First-principles data

stannite-type HgCu₂GeTe₄ (1 0 2)
functional: DFT (r2SCAN)
remark: on (102), next to Ge and Te
r2SCAN H₂(g) dissociative chemisorption barrier: 0.951 eV
ETS(H₂ dissociation, r²SCAN): 0.95 eV
r2SCAN dissociative adsorption energy of H₂ (adjacent fragments): 0.04 eV

CaVP₂O₈ [C2/m]
functional: r²SCAN+U
crystal density: 3.26 g/cm^3
signed distance to the hull of all other phases (positive above): -4 meV atom⁻¹

Rh₂Mn₄As₃ [Amm2]
functional: DFT (r2SCAN)
enthalpy of formation: -0.47 eV/atom

Pd₃PrS₄ (2 2 1) [Pm3̄n]
functional: RPBE
specific surface energy: 0.57 J/m2

AlMn₂ [I4/mmm]
functional: r²SCAN+rVV10
K0: 93 GPa

ZnBeSi₂As₄ [I4̄], nickel replacing silicon (Ni_Si)
functional: r²SCAN, against HSE06's band edges
donor level below the CBM: 1.51 eV
acceptor level above the VBM: 0.76 eV
trap depth of the deepest defect level, relative to the nearest band edge: 0.76 eV
defect luminescence band maximum: 0.83 eV
classical capture barrier: 1.08 eV

Ru₆Ba₄O₁₉ [I23]
functional: DFT (r2SCAN)
crystal density: 5.81 g/cm^3
signed distance to the hull of all other phases (positive above): 8 meV atom⁻¹
atomization energy per atom: 5.21 eV/atom

YLa₂As₂ [R3̄m]
functional: DFT (r2SCAN)
mean atomic volume: 31.0 Å³ per atom